## W3Al/a-SiO2
r2SCAN with HSE06 band edges results
remark: a learned potential made the glass; doubtful
hole barrier: 4.98 eV

## La2O2Te(101) [I4/mmm] on a Ge(111) [Fd-3m] substrate
r2SCAN+rVV10 results
work of separation: 0.551 J/m²
shortest distance across: 3.26 Å
interface dipole: -1.88 eV

## MgCl2 on Bi2Te2S
r2SCAN+rVV10 with HSE06 band edges results
remark: this method failed a lab check: barrier for holes
hole barrier from the lower sheet into the upper: 3.58 eV

## Ag(100) [Fm-3m] on a SrBiO3(010) [P2_1/c] substrate
r2SCAN+rVV10 results
remark: this method failed a lab check: work of separation
work of separation: 1.40 J/m²

## Zr5Te6(11-20) [P-3m1] on a Sb2TeSe2(0001) [R3m] substrate
r2SCAN+rVV10 results
remark: this method failed a lab check: work of separation
work of separation: 0.789 J/m²

## Mg(10-10) [P6_3/mmc] on a Ni3Si(100) [Pm-3m] substrate, coincidence cell 4
r2SCAN+rVV10 results
work of separation: 3.18 J/m²
shortest distance across: 2.42 Å
contact potential: -1.39 eV

## Au(111) [Fm-3m] on a SrO(100) [Fm-3m] substrate
r2SCAN+rVV10 results
remark: this method failed a lab check: work of separation
work of separation: 0.845 J/m²

## Mg(0001) [P6_3/mmc] on an YSi2(103) [I4_1/amd] substrate, coincidence cell 4
r2SCAN+rVV10 results
work of separation: 1.38 J/m²
shortest distance across: 2.60 Å
contact potential: -0.430 eV

## Pm-3m MgAg(110) on Cmcm BaPd(010)
r2SCAN+rVV10 results
work of separation: 1.09 J/m²
shortest distance across: 2.69 Å
contact potential: 2.06 eV

## PdCoO2(0001) [R-3m] on a Ru(0001) [P6_3/mmc] substrate, coincidence cell 2
r2SCAN+rVV10 results
work of separation: 5.54 J/m²
shortest distance across: 2.71 Å
contact potential: -0.290 eV

## CuGaO2(01-12) [R-3m] on top of MoSe2(0001) [P6_3/mmc], coincidence cell 2
r2SCAN+rVV10 with HSE06 band edges results
valence offset (film less substrate): -0.717 eV
conduction offset (film less substrate): 0.322 eV

## MoTe2(0001) [P6_3/mmc] on an Ag2O3(010) [Fdd2] substrate
r2SCAN+rVV10 results
work of separation: 1.15 J/m²
shortest distance across: 1.88 Å
interface dipole: -1.57 eV

## TaRu(110) [P4/mmm] on a Cu(111) [Fm-3m] substrate
r2SCAN+rVV10 results
work of separation: 4.05 J/m²
shortest distance across: 2.53 Å
contact potential: -0.228 eV

## orthorhombic CdIn3Zr2 [Cmmm]
r2SCAN results
shear modulus: 53 GPa
Young's modulus: 133 GPa

## Mg/BP(110) metal-semiconductor junction
r2SCAN results
interface energy: 0.963 J/m²

## NiSb(10-11) [P6_3/mmc] on an Al2O3(100) [C2/m] substrate
r2SCAN+rVV10 results
shortest distance across: 2.02 Å
interface dipole: 0.580 eV

## Sb(0001)/SrO(110)
r2SCAN+rVV10 with HSE06 band edges results
electron barrier: 1.81 eV

## SiC(110) [F-43m] on a BaBiO3(111) [C2/m] substrate
r2SCAN+rVV10 results
work of separation: 2.37 J/m²
shortest distance across: 1.62 Å
interface dipole: 0.994 eV

## WSi2(001) [I4/mmm] on a WS2(0001) [P6_3/mmc] substrate
r2SCAN+rVV10 results
shortest distance across: 2.78 Å
interface dipole: -0.109 eV

## tetragonal Gd2Mo3O12 [P-42_1m]
r2SCAN results
remark: the magnetic order is undecided
magnetic moment: 0.00 μB per atom

## Al(100) [Fm-3m] on Na4OI2(001) [I4/mmm]
r2SCAN+rVV10 with HSE06 band edges results
remark: this method failed a lab check: a barrier's change between two metals on one substrate
electron barrier: 2.32 eV
hole barrier: 1.40 eV

## NbS2/ML WSSe (Se side down) contact
r2SCAN+rVV10 with HSE06 band edges results
remark: this method failed a lab check: a barrier's change between two contacts, against spectra
electron barrier: 1.99 eV
hole barrier: -0.0629 eV

## Pt3Ge(112) [I4/mcm] on an AlAs(110) [F-43m] substrate
r2SCAN+rVV10 results
remark: this method failed a lab check: work of separation
work of separation: 1.97 J/m²

## Na(110) [Im-3m] on a Ba2ZrS4(001) [I4/mmm] substrate
r2SCAN+rVV10 results
shortest distance across: 2.82 Å
interface dipole: 0.209 eV

## BaZrO3(100) [Pm-3m] on top of MgTa2O6(100) [P4_2/mnm]
r2SCAN+rVV10 with HSE06 band edges results
valence offset (film less substrate): 0.569 eV
conduction offset (film less substrate): 0.804 eV

## Ba3Nb2O8(01-12) [R-3m] on a BaSnO3(110) [Pm-3m] substrate
r2SCAN+rVV10 results
work of separation: 1.54 J/m²
shortest distance across: 2.04 Å
interface dipole: -0.689 eV

## interface of AlSb with InAs1−xSbx (x = 0.6875), strained to In0.3125Ga0.6875Sb (001)
HSE06+SOC results
remark: a layer has next to no gap
electron barrier from the first layer into the second: -1.08 eV
hole barrier from the first layer into the second: -0.387 eV
calculated first layer's gap: 1.41 eV

## Pm-3m NiAl(110) on Fm-3m MnO(100)
r2SCAN+rVV10 results
remark: this method failed a lab check: work of separation
work of separation: 1.26 J/m²

## interface of LaYO3 with BaxSr1−xZrO3 (x = 0.5), strained to Ba0.5Sr0.5ZrO3 (001)
a dielectric-dependent hybrid+SOC results
remark: this method failed a lab check: barrier for electrons
electron barrier from the first layer into the second: -1.69 eV

## Sc2C(0001) [P-3m1] on a BaAl2O4(0001) [P6_322] substrate
r2SCAN+rVV10 results
remark: this method failed a lab check: work of separation
work of separation: 1.90 J/m²

## P2/c GdTaO4(11-1) on Fm-3m K2SnCl6(100)
r2SCAN+rVV10 with HSE06 band edges results
remark: 4f levels left out
valence offset (film less substrate): 0.165 eV
conduction offset (film less substrate): 2.07 eV

## Fm-3m TiN(100) on P4/nmm BaHfN2(001)
r2SCAN+rVV10 results
remark: this method failed a lab check: work of separation
work of separation: 0.967 J/m²